Computed values

DFT-PBEsol gives YSrBa2 (Pmmm) a D(E) averaged from about 0.2 eV below to about 0.2 eV above EF of 1.128 states/eV per atom, an average vF of 2.626 10⁵ m/s, an arithmetic mean of the Voigt and Reuss shear moduli of 10.23 GPa, a VRH-averaged elastic modulus E of 25.14 GPa, a Drude ħω_p (rms average over x, y and z) of 2.470 eV and a direction-averaged resistivity scaling figure of merit (ρ0λ) of 29.31 10⁻¹⁶ Ω m².
PET-OMat-S (machine-learned potential) gives SnInCu2Sb2 (R3m) (remark: doubtful: it relaxed to a cell whose proportions differ from the given one's by over 8%) an arithmetic mean of the Voigt and Reuss shear moduli of 10.77 GPa, a VRH-averaged elastic modulus E of 30.61 GPa, an elastic stiffness coefficient c11 of 81.00 GPa, an elastic stiffness coefficient c12 of 55.42 GPa, an elastic stiffness coefficient c13 of 60.95 GPa and an elastic stiffness coefficient c33 of 67.00 GPa.